{"compound": "BaCF", "space_group": "C2/m", "method": "HSE06", "remark": "doubtful: it includes the strain energy of another functional's geometry", "ΔHf [eV per atom]": -2.04}
{"compound": "Rh6Pt intermetallic", "space_group": "C2/m", "system": "under uniaxial strain of +1.6% in the [010] direction", "method": "r²SCAN", "a [Å]": 8.497, "lattice constant b [Å]": 3.880, "cell length c [Å]": 6.016, "theoretical density [g/cm^3]": 13.74, "average distance from each atom to its closest neighbor [Å]": 2.665, "shortest Rh nearest-neighbour distance [Å]": 2.651}
{"compound": "Ta2NbC3", "space_group": "Cmmm", "method": "SCAN", "remark": "doubtful: it includes the strain energy of another functional's geometry", "configurational energy (Cmcm ordering taken as zero) [meV/atom]": 0.921}
{"compound": "rock-salt aluminum nitride", "system": "under uniaxial strain of -3% in the [110] direction, other dimensions fixed", "method": "WC", "me* [m_0]": 0.37}
{"compound": "Nb2CoAl4 intermetallic", "space_group": "Cm", "method": "PET-OMat-S (machine-learned potential)", "remark": "without LO-TO splitting", "ω_max(Γ) [cm-1]": 352}
{"compound": "KClF6", "space_group": "R-3m", "system": "(11-20)-plane biaxial strain: -0.8%", "method": "BLYP+D3", "remark": "doubtful", "me* [m_0]": 1.48}
{"compound": "rhombohedral perovskite BiAlO3", "system": "under uniaxial strain of +2.4% in the [11-20] direction", "method": "GGA-PBEsol", "remark": "doubtful", "hole eff. mass (directional harmonic avg.) [m_0]": 1.427}
{"compound": "Mn4SnC2As", "space_group": "P-6m2", "system": "with the lattice vectors of Mn4GeC2As", "method": "r²SCAN", "theoretical bandgap [eV]": 0.00}